Computed values

At the PBE0-D3(BJ)//ωB97X-D3(BJ) level, the gas-phase ligand-exchange reaction ReF6 + BCl3 → ReClF5 + BCl2F (remark: not checked against measurements; strong spin-orbit coupling is left out) shows a Δ_rH(298 K) of -53.1 kJ mol⁻¹.
At the PBE0-D3(BJ)//ωB97X-D3(BJ) level, the gas-phase ligand exchange Mo((CH3)3CN)2Cl2 + Al(CH3)3 → Mo((CH3)3CN)2(CH3)Cl + Al(CH3)2Cl (remark: not checked against measurements) shows a Δ_rH(298 K) of -33.6 kJ mol⁻¹.
At the PW6B95-D3(BJ)//ωB97X-D3(BJ) level, the gas-phase formation of Ga(C2H5)(CH3O)2 and C2H6 from Ga(C2H5)2(CH3O) and CH3OH by protonolysis shows a Δ_rH(298 K) of -80.7 kJ mol⁻¹.
According to r²SCAN-D4//ωB97X-D3(BJ), the gas-phase ligand-exchange reaction SiH2I2 + SiF4 → SiHFI2 + SiHF3 (remark: not checked against measurements) has a Δ_rH(298 K) of 13.2 kJ mol⁻¹.
According to PBE0-D3(BJ)//ωB97X-D3(BJ), the gas-phase ligand-exchange reaction TaH2(CH3)Cl2 + SiH4 → TaH3Cl2 + SiH3CH3 (remark: not checked against measurements) has a Δ_rH(298 K) of -1.0 kJ mol⁻¹.
At the PW6B95-D3(BJ)//ωB97X-D3(BJ) level, the gas-phase formation of Si(NH2)4 and CH3OH from Si(NH2)3(OCH3) and NH3 by protonolysis shows a Δ_rH(298 K) of 48.3 kJ mol⁻¹.
At the ωB97M-V//ωB97X-D3(BJ) level, the gas-phase formation of Ti(OH)4 and HI from Ti(OH)3I and H2O by protonolysis (remark: this method missed its lab check on transition metals' reaction enthalpies) shows a Δ_rH(298 K) of 17.2 kJ mol⁻¹, a reaction free energy ΔG at 100 °C and 1 bar of 18.6 kJ mol⁻¹, a reaction free energy ΔG at 200 °C and 1 bar of 18.5 kJ mol⁻¹, a reaction free energy ΔG at 300 °C and 1 bar of 18.4 kJ mol⁻¹ and a reaction free energy ΔG at 400 °C and 1 bar of 18.0 kJ mol⁻¹.
At the PW6B95-D3(BJ)//ωB97X-D3(BJ) level, the gas-phase abstraction Ru(C2H5)Cp(CO)2 + F → Ru(CH3CH)Cp(CO)2 + HF (remark: the same calculation in ωB97M-V missed its lab check on transition metals' reaction enthalpies) shows a Δ_rH(298 K) of -159.1 kJ mol⁻¹.
According to CCSD(T)//ωB97X-D3(BJ), the gas-phase ligand exchange ScBr3 + In(CH3)3 → Sc(CH3)Br2 + In(CH3)2Br (remark: not checked against measurements) has a Δ_rH(298 K) of 43.8 kJ mol⁻¹.
At the ωB97M-V//ωB97X-D3(BJ) level, the gas-phase ligand-exchange reaction TiF4 + SnCl4 → TiClF3 + SnCl3F (remark: not checked against measurements) shows a Δ_rH(298 K) of 60.3 kJ mol⁻¹, a reaction free energy ΔG at 100 °C and 1 bar of 51.0 kJ mol⁻¹, a reaction free energy ΔG at 200 °C and 1 bar of 48.3 kJ mol⁻¹, a reaction free energy ΔG at 300 °C and 1 bar of 45.7 kJ mol⁻¹ and a reaction free energy ΔG at 400 °C and 1 bar of 43.0 kJ mol⁻¹.
According to ωB97M-V//ωB97X-D3(BJ), the gas-phase oxygen transfer IrCl(CO)3 + N2O → IrOCl(CO)3 + N2 (remark: this method missed its lab check on transition metals' reaction enthalpies; a species has a lower, rearranged form) has a Δ_rH(298 K) of 2.8 kJ mol⁻¹, a reaction free energy ΔG at 100 °C and 1 bar of 3.6 kJ mol⁻¹, a reaction free energy ΔG at 200 °C and 1 bar of 3.6 kJ mol⁻¹, a reaction free energy ΔG at 300 °C and 1 bar of 3.3 kJ mol⁻¹ and a reaction free energy ΔG at 400 °C and 1 bar of 3.1 kJ mol⁻¹.
At the r²SCAN-D4//ωB97X-D3(BJ) level, the gas-phase formation of Sc(CH3O)3 and HCl from Sc(CH3O)2Cl and CH3OH by protonolysis (remark: the same calculation in ωB97M-V missed its lab check on transition metals' reaction enthalpies) shows a Δ_rH(298 K) of 45.2 kJ mol⁻¹.